{"formula": "Cs5Na24", "sg": "I-43m, cubic", "xc": "DFT (r2SCAN)", "density [g/cm³]": 1.45, "energy above competing phases [meV/atom]": 35, "cohesive energy [eV/atom]": 0.97, "states at Fermi level [per eV per atom]": 0.53}
{"formula": "ArXe35", "sg": "P-6m2", "case": "(11-23) surface", "xc": "r2SCAN+rVV10", "surface energy [J/m2]": 0.07}
{"formula": "Ca16CeO32Si7", "sg": "Pm, monoclinic", "xc": "PBE0", "computed band gap [eV]": 5.03}
{"formula": "B4Mn2W", "sg": "Immm, orthorhombic", "xc": "DFT (r2SCAN)", "volume [Å³/atom]": 8.5}
{"formula": "BPd6Th2", "sg": "Fm-3m, cubic", "case": "(211) face", "xc": "DFT (r2SCAN)", "surface energy [J/m2]": 1.15}
{"formula": "FLa2LuMgO9Si2", "sg": "P1, triclinic", "xc": "hybrid DFT (HSE06)", "computed band gap [eV]": 6.52}
{"formula": "CsZr12Si12Te7Se5I", "sg": "Amm2", "xc": "r2SCAN+rVV10", "volume [Å³/atom]": 22.3}
{"formula": "KMgNaSe4Sn", "sg": "P-42c, tetragonal", "xc": "r2SCAN+rVV10", "mean surface energy of the equilibrium shape [J/m²]": 0.39, "share of the equilibrium shape on its main form of face [%]": 46, "flatness of the equilibrium shape": 1, "elongation of the equilibrium shape": 2.15, "sphericity of the equilibrium shape": 0.87, "formation energy of a 5 nm particle [eV per atom]": -1.023}
{"formula": "Hg10LiO18RuZn6", "sg": "P1, triclinic", "xc": "DFT (r2SCAN)", "shear modulus [GPa]": 18, "Young's modulus [GPa]": 51}
{"formula": "AlGeNi", "sg": "F-43m, cubic", "case": "H interstitial", "xc": "DFT-PBEsol", "binding energy of one added H atom [eV]": -0.58, "volume that one added H atom takes up [Å³]": 3.1, "change of the cell's net moment with one H atom added [μB]": 0.00}
{"formula": "AlIrO8V2", "sg": "C2/m, monoclinic", "case": "(112) face, on: cation", "xc": "r2SCAN+U", "adsorption energy of H2O on a metal or metalloid ion [eV]": -1.46, "adsorption energy of NH3 on a metal or metalloid ion [eV]": -2.41, "adsorption energy of H2O on a metal or metalloid ion less that of NH3 [eV]": 0.95}
{"formula": "As2CsOs2", "sg": "I4/mmm, tetragonal", "xc": "DFT (r2SCAN)", "shear modulus [GPa]": 28, "Young's modulus [GPa]": 73}